Simulation summary

## underdense amorphous InGaZnO₄ of density 4.75 g/cm³, In atom (bonded to 5 O at 2.09 to 2.16 Å), undefected host, quenched structure no. 5
LAK on r2SCAN geometries results
remark: such values missed their lab check, which had only other elements; a learned potential made the glass
¹¹⁵In NMR quadrupolar coupling parameter C_Q: 322 MHz